DFT results

When A15 Ta3Au (Pm-3n) is calculated with GAM, the density of states N(E) averaged over approximately E$_F$ ± 0.4 eV is 1.146 states/eV per atom. When Sr2NiH5 (I4mm) is calculated with M11-L (remark: doubtful: a missing or small moment may come from starting with too little spin, or none), the density of states N(E) averaged over approximately E$_F$ ± 0.4 eV is 0.307 states/eV per atom. When Sc$_2$Mn$_2$Fe$_3$CoC$_2$ (Fmmm, orthorhombic) is calculated with r2SCAN (remark: doubtful), the density of states N(E) averaged over approximately E$_F$ ± 0.4 eV is 0.614 states/eV per atom, the electron spin polarization in an energy window around E$_F$ is -33.23 %, the max. atomic spin moment m$_s$ is 2.884 μ_B, the orbital magnetic moment of the most magnetic element is 0.009 μ_B and the alloy formation enthalpy from the P4/mmm parent compounds ScMnCo$_2$C and ScMnFe$_2$C is 6.184 meV/atom. When the point defect K$_{Ba}$ in cubic BaMoO$_3$ (doped with 25% potassium) is calculated with HSE12, the density of states N(E) averaged over approximately E$_F$ ± 0.4 eV is 0.275 states/eV per atom. We ran r2SCAN on the neutral point defect V$_{Ni}$ (11-fold site) in LaPdNi$_4$ (Cmmm, orthorhombic) (36 atoms/cell) and found that its density of states N(E) averaged over approximately E$_F$ ± 0.4 eV is 0.893 states/eV per atom, its electron spin polarization in an energy window around E$_F$ is -56.84 %, its total magnetic moment per cell is 9.754 μ_B and its max. atomic spin moment m$_s$ is 0.567 μ_B. When the neutral point defect Nb$_{Ir}$ in Ti$_3$Nb$_3$Ir$_2$ (R32, rhombohedral) (32 atoms/cell) is calculated with r2SCAN, the density of states N(E) averaged over approximately E$_F$ ± 0.4 eV is 0.886 states/eV per atom. We ran HSE06 on the neutral point defect Sc$_{Y}$ (site 1 of 2) in La$_2$Y$_3$ScTe$_6$ (P$\bar{1}$, triclinic) (36 atoms/cell) and found that its density of states N(E) averaged over approximately E$_F$ ± 0.4 eV is 0.571 states/eV per atom. We ran HSE12s on ScHf$_5$N$_5$ (P$\bar{1}$, triclinic) and found that its density of states N(E) averaged over approximately E$_F$ ± 0.4 eV is 0.268 states/eV per atom. When Nb$_{13}$Rh$_3$ (Amm2, orthorhombic) is calculated with TM, the density of states N(E) averaged over approximately E$_F$ ± 0.4 eV is 0.849 states/eV per atom. When the neutral point defect V$_{Pd}$ (14-fold site) in YPd$_4$Al$_3$ (R$\bar{3}$m, rhombohedral) (32 atoms/cell) is calculated with r2SCAN, the density of states N(E) averaged over approximately E$_F$ ± 0.4 eV is 0.389 states/eV per atom. When AuCu$_7$ (Fm$\bar{3}$m, cubic) is calculated with optB86b-vdW, the density of states N(E) averaged over approximately E$_F$ ± 0.4 eV is 0.309 states/eV per atom. When a neutral Sb interstitial in CoZnSb (F-43m) (24-atom cell) is calculated with PBEsol, the density of states N(E) averaged over approximately E$_F$ ± 0.4 eV is 0.589 states/eV per atom. We ran r2SCAN+SOC on a neutral Ca interstitial in Ca2HfPt7P3 (I-4m2) (26-atom cell) and found that its density of states N(E) averaged over approximately E$_F$ ± 0.4 eV is 0.332 states/eV per atom. We ran r2SCAN+D3(BJ) on the neutral point defect V$_{Mg}$ (next to 2 La, 10 Mg and 2 Sc) in Mg$_6$LaSc (P4/mmm, tetragonal) (32 atoms/cell) and found that its density of states N(E) averaged over approximately E$_F$ ± 0.4 eV is 0.567 states/eV per atom. When the point defect Zr$_{Ca}$ in CaRhAl$_5$ (P4/mmm, tetragonal) (sublattice concentration 1/4) is calculated with rVV10+SOC, the density of states N(E) averaged over approximately E$_F$ ± 0.4 eV is 0.300 states/eV per atom. We ran HSE06 on the neutral point defect Rh$_{Ti}$ in Mg$_3$TiRh$_4$ (R$\bar{3}$m, rhombohedral) (32 atoms/cell) and found that its density of states N(E) averaged over approximately E$_F$ ± 0.4 eV is 0.380 states/eV per atom.